Simulation summary

bismuth oxytelluride (I4/mmm), Zn at the Bi position
functional: a hydrogen-like model (on r²SCAN's band mass)
remark: a hydrogen-like estimate
acceptor level above the VBM: 0.00 eV
energy separation between the deepest defect level and the nearest band edge: 0.00 eV